{"compound": "substitutional carbon defect (C_Si) near the SiO2-on-SiC interface (4H polytype, (11-20) plane)", "system": "3.8 Å into the 4H-SiC from interface 1, at a site bonded to 4 C, Fermi level at the VBM of 4H-SiC, against graphite and Si", "method": "hybrid DFT (HSE06)", "remark": "one site in one model; not checked against measurements", "defect formation energy in charge state 0 [eV]": 3.87}
{"compound": "hydroxylated m-HfO2(-111) with 2.3 terminal and 2.3 bridging OH groups per nm²", "system": "reaction O-Zr(C5H5)(NMe2)2* + H2O → O-Zr(C5H5)(NMe2)(OH)* + HNMe2 (co-reactant's ligand exchange; following O-H* + ZrCp(NMe2)3 → O-Zr(C5H5)(NMe2)2* + HNMe2; the grafted Zr is bonded to two O of the surface), periodic surface cell, 1.31 nm²", "method": "transition-state theory on r2SCAN+rVV10", "remark": "this method missed its lab check on barriers; a higher saddle may lie on the way; the barrier may be largely the molecule's release from another site", "log10 of the rate in s⁻¹ per unoccupied site for gas-phase reactant at 1 Torr crossing the barrier at 300 °C": -5.1, "log10 of the rate in s⁻¹ per unoccupied site for gas-phase reactant at 1 Torr crossing the barrier at 400 °C": -4.1, "log10(k/s⁻¹) from the adsorbed state at 100 °C": -14.5, "log10(k/s⁻¹) from the adsorbed state at 200 °C": -8.7, "log10(k/s⁻¹) from the adsorbed state at 300 °C": -5.0, "log10(k/s⁻¹) from the adsorbed state at 400 °C": -2.4}
{"compound": "bare Cu(111)", "system": "Al atom (bonded to 9 Cu of the surface) of the adsorbed product of the step AlMe* → Al* + Me* (earlier: AlMe3 monomer dissociates at its bond to Me, then the fragment gives Me to the face), coverage 1.14 per nm²", "method": "RPBE ΔSCF on r2SCAN+rVV10 geometries", "remark": "not checked against measurements; the product may have lower forms", "core-level Al 2p3/2 binding-energy shift (relative to Al bonded to 3 C in gaseous AlMe3, after adding the adsorbate-free surface's work function) [eV]": -2.23}
{"compound": "a-GaZnO (Ga:Zn = 2:1)", "system": "Ga atom (bonded to 4 O at 1.82 to 1.90 Å) (the 2nd highest in coupling of 4 such), pristine, quenched model 7", "method": "DFT (r2SCAN)", "remark": "such values missed their lab check; a learned potential made the glass", "C_Q (e²qQ/h) of ⁷¹Ga [MHz]": 15.4, "η (EFG)": 0.20}
{"compound": "hydroxylated α-Al2O3(0001), with 15.3 bridging OH per nm²", "system": "reaction O-H* + SiMe(NMe2)3 → O-SiMe(NMe2)2* + HNMe2 (first ligand exchange), 1.37 nm² cell", "method": "HSE06-D3(BJ)//r2SCAN+rVV10", "lowest unoccupied orbital energy of the slab on the vacuum scale after the step, once any gaseous product has left [eV]": -0.72}
{"compound": "amorphous 3:1:2 indium-gallium-zinc oxide", "system": "O atom (bonded to 3 In and 1 Zn; 2.99 Å from the defect) at interstitial H (charge -1; as H on metal; nearest metals In at 1.9 Å, In at 2.0 Å, Zn at 2.3 Å, Zn at 2.8 Å and In at 3.2 Å)", "method": "DFT (r2SCAN)", "remark": "not checked against measurements; a learned potential made the glass; usually not the lowest form at this charge; without the cell's charged background, about 0.2 eV higher per unit of positive charge; with the core hole its sign may differ", "initial-state O 1s core-level binding energy shift relative to the O average in the defect-free film [eV]": -0.19, "initial-state O 1s core-level binding energy shift relative to the same atom in the defect-free structure [eV]": -0.04}
{"compound": "4H-SiC", "space_group": "P63mc", "system": "La on Si's site, 4H polytype, quasi-cubic (k) Si site, neutral, 1 unpaired electron, 1e20 defects/cm³", "method": "r2SCAN + T-matrix and Boltzmann transport", "remark": "this method missed its lab check; leaves out scattering by the defect's spin or reorientation", "average rate of phonon scattering by defects at 2 THz from bond-stiffness changes alone [ns⁻¹]": 1.5, "average rate of phonon scattering by defects at 3 THz from bond-stiffness changes alone [ns⁻¹]": 13, "average rate of phonon scattering by defects at 4 THz from bond-stiffness changes alone [ns⁻¹]": 190, "average rate of phonon scattering by defects at 6 THz from bond-stiffness changes alone [ns⁻¹]": 210, "average rate of phonon scattering by defects at 8 THz from bond-stiffness changes alone [ns⁻¹]": 120, "average rate of phonon scattering by defects at 12 THz from bond-stiffness changes alone [ns⁻¹]": 76}
{"compound": "diamond (C)", "system": "B_C–Be_C pair, lowest formation energy configuration for each q", "method": "hybrid DFT (HSE06)", "remark": "the pair may not be bound", "relaxation volume in charge state -2 with the Fermi level at the valence band maximum [Å³]": 5.9, "relaxation volume in charge state -2 with the Fermi level at the conduction band minimum [Å³]": 4.1, "change in formation energy per unit tensile biaxial strain in the (001) plane for charge state -2 with the Fermi level at the valence band maximum [meV/%]": -302, "strain derivative of the defect formation energy for uniaxial stress along [110] (tensile strain positive), charge state -2, E_F at the VBM, minimum over defect orientations [meV/%]": -184, "max ∂E_form/∂ε for [110] uniaxial stress, tension positive, maximum taken over orientations, charge state q = -2, ε_F = VBM [meV/%]": -115}
{"compound": "baddeleyite (ZrO2)", "system": "Mn_Zr center, charge -2, spin 5/2, about C1 symmetry, nucleus: Mn with 7 O at 2.09 to 2.45 Å, part of the defect and with the most spin", "method": "r2SCAN on HSE06 geometries", "remark": "transition-metal guests' couplings missed their lab check; the orbital term is left out, and may be large", "isotropic hyperfine constant a of ⁵⁵Mn [MHz]": -139, "axial hyperfine constant b(⁵⁵Mn) (A∥ = A_iso + 2b) [MHz]": -0.76}
{"compound": "Al(C2H5)3 adsorbed on Al-terminated γ-TiAl(110) precovered with 2.9 CH3CH(CH3)O per nm²", "system": "cell cross-section 1.37 nm^2", "method": "rev-vdW-DF2", "remark": "it may split as it lands", "Bader net charge Q_ads [e]": -0.34, "work function shift upon adsorption [eV]": 0.39, "highest-frequency harmonic mode of the adsorbate [cm^-1]": 3005}
{"compound": "amorphous In-Ga-Zn oxide (In:Ga:Zn = 3:2:1)", "system": "In atom (bonded to 5 O; 3.51 Å from the defect) at an O vacancy holding one H (charge -1; as H on metal; the missing O was bonded to 2 In and 1 Ga; nearest metals Ga at 1.9 Å, In at 2.3 Å, In at 2.3 Å, In at 3.3 Å and In at 3.5 Å)", "method": "HSE06 on r2SCAN geometries", "remark": "such values missed their lab check, which had only other elements; a learned potential made the glass; it may ionize in a larger cell; metals trap two of the electrons, and in HSE06 such forms are almost never as stable as charge +1", "¹¹⁵In NQCC (C_Q) [MHz]": 204}
{"compound": "otherwise clean Si(001)-2×1, with one Ge atom in the nearest like top site that isn't bonded to the site", "system": "reaction SiH2Cl* → SiH2* + Cl* (decomposition of an adsorbed fragment; the group's Cl moves to a surface Si atom that is three or more bonds from its site, and its Si atom bonds to a surface Si atom that is two bonds from its site) at the two atoms of one dimer (Si-SiH2Cl and Si-Cl), 2.36 nm² cell", "method": "transition-state theory on r2SCAN+rVV10", "remark": "this method missed its lab check on barriers; a state with two lone dangling bonds may have a lower, spin-polarized form; the reference surface relaxed to a lower form", "decadic logarithm of the kinetic constant for passing over the barrier, k in s⁻¹, at 400 °C": 7.8, "decadic logarithm of the kinetic constant for passing over the barrier, k in s⁻¹, at 600 °C": 8.8, "decadic logarithm of the kinetic constant for passing over the barrier, k in s⁻¹, at 800 °C": 9.4, "decadic logarithm of the kinetic constant for passing over the barrier, k in s⁻¹, at 1000 °C": 9.8}
{"compound": "monolayer HfS2 on a polar monolayer of CuGaP2Se6", "system": "√3×√3 on 1×1 cells, rotated by 30°, the polar layer strained to fit, the polar layer's dipole away from HfS2, which lies on its side without the Cu", "method": "rev-vdW-DF2", "remark": "not checked against measurements", "electrostatic potential jump across the slab, top minus bottom vacuum [V]": -0.418}
{"compound": "wurtzite ZnO with gallium substituted on 12.5% of cation sites and a compensating cation-vacancy concentration of 6.25% of cation sites", "system": "0 GPa, Zn39Ga6O48 quasirandom supercell, single configuration", "method": "r2SCAN+rVV10", "remark": "not checked against measurements", "thickness-extensional coupling factor squared, k_t² [%]": 11.3}
{"compound": "second transition state in the aqueous cleavage of the Si-P bond of SiH2(OH)-PH2 (a cluster model of phosphorus-doped silicon) by water (helped by NH3)", "system": "3 further explicit waters, etchant at 1 mol/L, associative path; at this point: Si-P breaks", "method": "ωB97M-V/SMD//B3LYP-D4", "Wiberg bond index of the Si–P bond to the leaving group": 0.31, "IAO charge on the central Si atom [e]": 1.27, "IAO partial charge of the leaving phosphorus atom [e]": -0.66}
{"compound": "cyclo[C(CHCH3)CHCHCHCH]/Ir(111) with 3.9 N/nm² preadsorbed", "system": "cell cross-section 1.03 nm^2", "method": "rev-vdW-DF2", "shortest adsorbate-to-substrate C–Ir bond distance [Å]": 2.14, "maximum C-C bond length within the adsorbate [Å]": 1.52}
{"compound": "TaSi2", "space_group": "P6_222, no. 180", "system": "Y solute, element-rich limits at μ_i = μ_i(pure element) or where a vacancy formation energy reaches zero, other compounds neglected", "method": "optB86b-vdW on r2SCAN geometries", "remark": "the same calculation in r2SCAN missed its lab check; this route is in doubt", "equilibrium activation energy Q for diffusion via Ta vacancies in the Ta-rich limit, measured from its lowest-energy site [eV]": 8.45, "Q (V_Ta mechanism, equilibrium, Si-rich, from the most stable site) [eV]": 7.09}
{"compound": "Al(CH3)F2 adsorbate on Pt(111)", "method": "detailed balance with unit sticking on RPBE//rev-vdW-DF2", "remark": "the same calculation in rev-vdW-DF2 missed its lab check on binding energies; a bond is so stretched that an adsorbate may be little more than its pieces", "log10 of the rate constant for desorption in s⁻¹ at 200 °C": 8.8, "log10 of the rate constant for desorption in s⁻¹ at 300 °C": 10.2, "log10 of the rate constant for desorption in s⁻¹ at 400 °C": 11.1}
{"compound": "binding of neutral C7H6O3 to [TaO(OH)3(H2O)2] in water yielding [Ta(C7H4O3)(OH)3(H2O)] and 2 H2O", "system": "ligand, in any protonation state: salicylate", "method": "r2SCAN-D4/SMD//B3LYP-D4 with 12 explicit outer waters", "remark": "not checked against measurements, and ωB97M-V/SMD's mean absolute error on binding constants is 2.5 log units", "logarithmic equilibrium constant log K at 25 °C": 7.2}
{"compound": "amorphous InGaZnO4 (cooled at 270 K/ps)", "system": "Zn atom (bonded to 4 O; 2.43 Å from the defect) at interstitial H (charge -1; as a hydroxyl; nearest metals Zn at 2.3 Å, Zn at 2.4 Å, In at 3.0 Å, Ga at 3.0 Å and In at 3.0 Å)", "method": "DFT (r2SCAN)", "remark": "such values missed their lab check; a learned potential made the glass; metals trap two of the electrons, and in HSE06 such forms are almost never as stable as charge +1", "⁶⁷Zn C_Q [MHz]": -30.4, "η (EFG)": 0.48}
{"compound": "a-InGaO (In:Ga = 1:1)", "system": "O atom (bonded to 1 In and 2 Ga; 3.64 Å from the defect) at an O vacancy (charge +2; the missing O was bonded to 4 In; nearest metals In at 2.1 Å, In at 2.2 Å, In at 2.2 Å, In at 2.2 Å and Ga at 3.4 Å)", "method": "DFT (r2SCAN)", "remark": "not checked against measurements; a learned potential made the glass; without the cell's charged background, about 0.2 eV higher per unit of positive charge; with the core hole its sign may differ", "initial-state O 1s core-level binding energy shift relative to the O average in the defect-free film [eV]": -0.36, "initial-state O 1s core-level binding energy shift relative to the same atom in the defect-free structure [eV]": -0.10}
{"compound": "gas-phase dissociative ionization e⁻ + GeCl3(hfac) → GeCl3⁺ + hfac + 2 e⁻", "system": "hfac: hexafluoroacetylacetonato", "method": "r2SCAN-D4//ωB97X-D3(BJ)", "remark": "not checked against measurements", "thermodynamic energy threshold E_thr at 0 K [eV]": 11.32}
{"compound": "a-InZnO (In:Zn = 1:1)", "system": "In atom (neighbours O at 2.13, 2.14, 2.15, 2.15, 2.27 and 2.51 Å; nearest metal In at 3.24 Å; 2.68 Å from the defect) at interstitial H (charge +1; as a hydroxyl; nearest metals In at 2.6 Å, In at 2.7 Å, In at 2.7 Å, In at 2.8 Å and In at 2.9 Å)", "method": "HSE06 on r2SCAN geometries", "remark": "such values missed their lab check, which had only other elements; a learned potential made the glass", "¹¹⁵In NQCC (C_Q) [MHz]": 239, "η (EFG)": 0.54}
{"compound": "(100) surface of AgCl", "system": "reaction Ag* + pyridine(g) → Ag(py)* (py = pyridine) at a top Ag atom (originally bonded to 4 Cl), 1.81 nm^2 surface supercell", "method": "HSE06-D3(BJ)//r2SCAN+rVV10", "remark": "not checked against measurements; the whole slab distorted, so it may not be the real surface", "ΔE of ligand uptake [eV]": -0.84}
{"compound": "rutile SnO2", "space_group": "P4_2/mnm, no. 136", "system": "F_O–N_O pair, charge +1, spin 1/2, about C2v symmetry, nucleus: Sn with 4 O at 2.01 to 2.05 Å, 1 N at 2.09 Å and 1 F at 2.24 Å, 2.09 Å from the atom with the most spin, mean of 2 alike", "method": "r2SCAN on HSE06 geometries", "net spin within the atom's Voronoi cell [electrons]": -0.008}
{"compound": "a Si vacancy with added 3 H near the interface of SiO2 on Si0.75Ge0.25(001) strained to Si", "system": "3.5 Å into the Si0.75Ge0.25 from interface 1", "method": "hybrid DFT (HSE06)", "remark": "one site in one model; a nearby site is lower; a lower state of another sort isn't counted; not checked against measurements", "E_bind(3 H) referenced to free atoms, positive for binding, q = +1 for both initial and final states [eV]": 9.18, "dissociation energy into 3 free H atoms, Fermi level at the CBM of Si0.75Ge0.25 [eV]": 8.72}
{"compound": "(0001) face of beta-Si3N4 carrying 6.0 NH2 sites and 6.0 NH sites per nm²", "system": "band of the rock of NH2 bonded to Si (the lower in wavenumber of 2 such; 2 modes per cell) at the reacting site after the step N-H* + MoCl5 → N-MoCl4* + HCl, supercell cross-section 1.5 nm²", "method": "r2SCAN+rVV10", "remark": "such values missed their lab check in r2SCAN+rVV10; other bonds also changed, which the equation doesn't show; the product may have lower forms", "harmonic band position after H → D exchange [cm^-1]": 678}
{"compound": "NbN", "space_group": "P-6m2, no. 187", "system": "Ga diffusion by exchange with a vacancy, on the N sublattice, in a pair with one N vacancy", "method": "DFT (r2SCAN)", "remark": "not checked against measurements; activation energies built on it missed their lab check", "migration barrier within the (001) plane [eV]": 3.50, "upper bound on the migration barrier for three-dimensional diffusion [eV]": 5.68, "peak energy of the highest impurity–vacancy exchange step, measured from the most strongly bound impurity–vacancy pair [eV]": 1.69}
{"compound": "Cl diffusion in bulk W", "method": "RPBE", "remark": "the same calculation in r2SCAN missed its lab check", "Cl_W–V_W pair migration barrier [eV]": 2.60, "migration barrier of the Cl interstitial or interstitialcy [eV]": 0.09}
{"compound": "reaction Cu(hfac)2(g) + 4 [AlH(CH3)2]2(g) → CuAl2(s) + 2 AlH2(hfac)(g) + 4 Al(CH3)3(g) + 4 CH4(g)", "system": "hfac: hexafluoroacetylacetonate", "method": "ωB97M(2) with measured sublimation enthalpies and rev-vdW-DF2's formation energy of the solid", "remark": "the same calculation in ωB97M-V missed its lab check", "ΔH_rxn(298 K) [eV]": -3.32}
{"compound": "Si2CN4", "space_group": "Aea2, no. 41", "system": "Mo_Si center, chemical potentials referenced to the elemental phases", "method": "r2SCAN with HSE06 band edges", "remark": "not checked against measurements", "defect formation energy at mid-gap [eV]": 4.10, "energetically most favorable charge state, Fermi level halfway between VBM and CBM [e]": 0.00}
{"compound": "OH-terminated α-cristobalite SiO2(101), 4.9 single SiOH/nm²", "system": "reaction Fe(CO)5 → Fe(CO)4* + CO (neutral ligand's displacement), periodic surface cell, 1.63 nm²", "method": "RPBE//r2SCAN+rVV10", "remark": "not checked against measurements", "ΔE_ads before reaction (negative if bound) [eV]": 0.29, "reaction energy after desorption of the gaseous product, relative to the separated reactants [eV]": 1.62, "energy of reaction from isolated reactants to adsorbed products, before any product desorbs [eV]": 1.73, "E_des of the gaseous product [eV]": -0.11}